formula	space group	method	result
orthorhombic ordered BaGa1.5Al0.5	No. 69	r2SCAN	K0 41 GPa
hexagonal Mn6CaAs4	No. 187	r2SCAN	bare plasma frequency ωpl 0.85 eV; RMS Fermi velocity 2.21 ×10⁵ m/s; interconnect figure of merit ρλ 166 ×10⁻¹⁶ Ω m²; smallest principal plasma frequency 0.53 eV; largest principal plasma frequency 1.27 eV; ρ × λ (best axis) 80.1 ×10⁻¹⁶ Ω m²
La2Al2Ge	Cmcm	r2SCAN	La-5d N(EF) per eV per La atom 0.63; La-4f N(EF) per eV per La atom 0.053; Al-3p N(EF) per eV per Al atom 0.22; Ge-4s N(EF) per eV per Ge atom 0.005; Ge-4p N(EF) per eV per Ge atom 0.093
monoclinic Bi3Pt2Sr2	No. 12	r²SCAN+rVV10	bare plasma frequency ωpl 3.69 eV; RMS Fermi velocity 5.04 ×10⁵ m/s; interconnect figure of merit ρλ 19.8 ×10⁻¹⁶ Ω m²; smallest principal plasma frequency 2.84 eV; largest principal plasma frequency 4.20 eV; ρ × λ (best axis) 17.0 ×10⁻¹⁶ Ω m²